Computed values

compound & space group & case & method & remark & result \\
\hline
CuAu-I ordered InGaAs₂ & - & substitutional Ag on the Ga site (AgGa), In and Ga in alternate (001) planes (the real alloy is mostly random), charge -2, atom: As with 1 Ga at 2.41 Å, 1 Ag at 2.55 Å and 2 In at 2.58 Å, 2.5 Å from the defect & HSE06 ΔSCF on r2SCAN geometries & such values missed their lab check; one k-point can split like atoms by about 0.3 eV & core-level As 3d binding-energy shift (relative to the perfect crystal) -0.92 eV \\
wurtzite GaN & P63mc & As on N's site next to interstitial Be, charge +2, atom: As with 4 Ga at 2.26 to 2.28 Å and 1 Be at 2.90 Å, part of the defect & PBEsol ΔSCF on r2SCAN geometries & such values missed their lab check & core-level As 3d binding-energy shift (relative to As on Ga's site at charge +2) -3.88 eV \\
As-terminated In₀.₅Ga₀.₅As(001)/Al₂O₃ heterostructure & - & As atom (bonded to 1 O at 1.79 Å, 1 Ga at 2.56 Å and 1 In at 2.70 Å; bonded to the added O; 0.9 Å into the In0.5Ga0.5As from the interface) at an As dangling bond (backed by one As, one Ga and one In) with O in place of the As (charge 0; 1.5 Å into the In0.5Ga0.5As from the interface) in a stack & PBEsol ΔSCF on HSE06 geometries & atoms' shifts narrowly missed their lab check; one small model of the interface; the alloy is an ordered stand-in & core-level As 3d binding-energy shift (relative to the same atom without the defect) 0.28 eV; initial-state part of the As 3d shift (relative to the same atom without the defect) 0.20 eV; final-state (screening) part of the As 3d shift (relative to the same atom without the defect) 0.08 eV \\
zinc-blende GaAs & - & substitutional Os on the Ga site (OsGa), charge +1, atom: As with 1 Os at 2.37 Å and 3 Ga at 2.50 Å, 2.4 Å from the defect & HSE06 ΔSCF on r2SCAN geometries & such values missed their lab check; one k-point can split like atoms by about 0.3 eV & core-level As 3d binding-energy shift (relative to the perfect crystal) 0.41 eV \\